DFT results

r²SCAN+rVV10 run on Pca2₁ Hf₀.₅Zr₀.₅O₂ with 12.5% Bi on cation sites, compensated by vacancies on 3.12% of O sites, unstressed, one Hf₁₄Zr₁₄Bi₄O₆₂ special quasi-random structure, single-domain, long axis labelled 1, positive 3 along the polarization relative to the fluorite parent phase (remark: not checked against measurements) finished: piezoelectric constant d33 = -3.4 pm/V, piezoelectric constant d31 = -4.2 pm/V, piezoelectric constant d32 = -3.8 pm/V, piezoelectric constant d15 = -9.8 pm/V, piezoelectric constant d24 = 8.2 pm/V, piezoelectric constant d33,f of a clamped film (along c) = -5.85 pm/V
DFT (PBEsol) run on wz-GaN:Be,Ge with 8.33% Be and 8.33% Ge as percentages of all cation sites, σ = 0, monodomain, single SQS configuration, Ga₄₀Be₄Ge₄N₄₈ (remark: the same calculation in r2SCAN+rVV10 missed its lab check) finished: piezoelectric constant d33 = 2.3 pm/V, piezoelectric constant d31 = -1.3 pm/V, piezoelectric constant d15 = -2.7 pm/V, piezoelectric constant d33,f of a clamped film (along c) = 1.71 pm/V
DFT (PBEsol) run on Pca2₁ ZrO₂ with 6.25% La on cation sites, compensated by vacancies on 1.56% of O sites, unstressed, one Zr₃₀La₂O₆₃ special quasi-random structure, single-domain, long axis labelled 1, positive 3 along the polarization relative to the fluorite parent phase (remark: not checked against measurements) finished: piezoelectric constant d33 = -2.8 pm/V, piezoelectric constant d31 = -2.2 pm/V, piezoelectric constant d32 = -3.4 pm/V, piezoelectric constant d15 = -3.9 pm/V, piezoelectric constant d24 = 9.5 pm/V, piezoelectric constant d33,f of a clamped film (along c) = -4.71 pm/V
HSE06 hybrid DFT run on wurtzite Al0.67Sc0.33N with Zn on 12.5% of the cation sites and compensating vacancies on 4.17% of the N sites, stress-free, one quasi-random Al26Sc16Zn6N46 cell, single domain (remark: the same calculation in r2SCAN+rVV10 missed its lab check) finished: piezoelectric constant d33 = 25.7 pm/V, piezoelectric constant d31 = -9.0 pm/V, piezoelectric constant d15 = -2.5 pm/V, piezoelectric constant d33,f of a clamped film (along c) = 13.86 pm/V